* Ta2C in P-3m1, trigonal, interstitial copper (Cu_i) diffusion: HSE06 on r2SCAN geometries (remark: not checked against measurements; a hybrid on so coarse a k-mesh is unreliable in a metal) migration energy in the (001) plane 3.41 eV
* gas-phase ion-pair formation e⁻ + ZrCl3(OPh) → ZrCl2(OPh)⁺ + Cl⁻ + e⁻: B2GP-PLYP-D3(BJ)//ωB97X-D3(BJ) (remark: not checked against measurements) reaction threshold energy from thermochemistry at 0 K 8.60 eV
* phosphosilicate glass with one P to eight Si (modelled as Si32P4O74), one Ne atom: r2SCAN+rVV10 (remark: not checked against measurements; the glass is a bond-switching model) ΔE_sol (free gas → lowest-energy site, negative if exothermic, median over 5 cells) -0.16 eV, solution energy E_sol including ZPE at the lowest-energy site (vs. the free gas, negative = bound, median of 5 cells) -0.15 eV
* 3C-SiC (F-43m) containing 1.5×10²¹ cm⁻³ of substitutional B_C (3.12% of the C sublattice), periodic dopants in the neutral charge state, lattice vectors of the r2SCAN-relaxed undoped host, spin-orbit effects omitted: TASK on r2SCAN geometries (remark: not checked against measurements; its carriers are neither clearly free nor bound) doping-induced shift of the lowest sublevel of the split E_c (minority spin, ↓) 0.060 eV, spectral weight of the lowest minority-spin CBM-derived level 67 %, shift due to doping of the second-lowest minority-spin level arising from the splitting of the conduction band minimum (CBM) 0.103 eV, spectral weight of the second-lowest minority-spin level derived from the conduction-band edge 33 %
* aqueous cleavage of the Sb-O bond of Sb(OH)2-OSb(OH)2 (a cluster model of the native oxide of a III-V compound of Sb) by F⁻, 3 added explicit waters, c(etchant) = 1 mol/L, along the associative path: ωB97M-V/SMD//B3LYP-D4 (remark: this method missed its lab check) ΔG_RC relative to isolated reactants (T = 25 °C) 30.1 kJ mol⁻¹, G(TS1) − G(separated reactants) for Sb–F formation at 25 °C 31.1 kJ mol⁻¹, ΔG of the first intermediate (adduct) vs. separated reactants at 25 °C 19.6 kJ mol⁻¹, free energy at 25 °C of the second activated complex (2 hydrogen transfers) relative to the sum of the individual reactant free energies 66.0 kJ mol⁻¹, G_rel of intermediate 2 (adduct, 25 °C, reference: reactants at infinite separation) 57.9 kJ mol⁻¹, ΔG(TS3, H transfer) vs. separated reactants at 25 °C 62.0 kJ mol⁻¹
* Ca3Ni7B2 in R-3m, rhombohedral, crystal structure from r2SCAN: GGA-PBEsol G/A (ballistic) across (0001) 0.280 ×10¹⁵ S/m², G/A (ballistic) across (10-10) 0.172 ×10¹⁵ S/m², G/A (ballistic) across (11-20) 0.172 ×10¹⁵ S/m², G/A (ballistic) across (10-11) 0.179 ×10¹⁵ S/m²
* wurtzite ZnO, N_i, N↑ − N↓ equivalent to 2 μB at q = +1 and 1 μB at q = 0: HISS (remark: such values missed their lab check) vertical photoionisation energy for electron release from charge state 0 2.26 eV, classical (Franck-Condon) emission energy for radiative hole capture at charge 0 1.20 eV
* amorphous InGaZnO4, Ga atom (bonded to 5 O; 3.12 Å from the defect) at interstitial H (charge -1; as H on metal; nearest metals Zn at 1.6 Å, Zn at 1.7 Å, Zn at 3.0 Å, Ga at 3.1 Å and Zn at 3.2 Å): r²SCAN (remark: not checked against measurements; a learned potential made the glass; usually not the lowest form at this charge; without the cell's charged background, about 0.2 eV higher per unit of positive charge; with the core hole its sign may differ) initial-state contribution to the Ga 1s binding energy shift from the average over Ga atoms in the defect-free film -0.41 eV, Ga 1s BE shift (initial state only, same atom, defective minus pristine) 0.02 eV
* amorphous In-Ga-Zn-O (In:Ga:Zn = 1:1:4), O atom (bonded to 4 Zn at 1.94 to 2.02 Å), defect-free, melt-quenched sample 2: LAK on r2SCAN geometries (remark: such values missed their lab check; a learned potential made the glass) ¹⁷O quadrupolar coupling constant C_Q 2.62 MHz
* Co in P63/mmc, randomly placed P atoms on Co sites, 12.0 per 100 lattice sites, begun with parallel moments, atoms at rest, averaged over directions, two spin channels in parallel: r2SCAN + Kubo-Greenwood on PBEsol geometries (remark: not checked against measurements; spin mixing could raise it; this functional tends to overestimate metals' moments) residual (zero-temperature) resistivity 93.9 μΩ-cm, ratio of residual resistivity ρ_0 to defect content 7.8 μΩ cm per % of sites
* TiBr4 + CH3CH(CH3)OH → Ti(CH3CH(CH3)O)Br3 + HBr (protonolysis, gas phase): ωB97X-D3(BJ) d(Ti–O) of the new bond in the first product 1.71 Å, Mayer bond order of the new Ti-O bond in the first product 1.23, net atomic charge of Ti in the first product by Hirshfeld partitioning 0.39 e, d(H–Br) of the new bond in the second product 1.42 Å, Mayer bond order of the new H-Br bond in the second product 0.99
* polar orthorhombic (Pca21) HfO2 with Sc on 6.25% of the cation sites and compensating vacancies on 1.56% of the O sites, clamped to the polar phase's (001) plane at -3% biaxial strain, in its own lowest orientation, one quasi-random Hf30Sc2O63 cell: GGA-PBEsol (remark: not checked against measurements) calculated E_g (counting any defect levels) 3.5 eV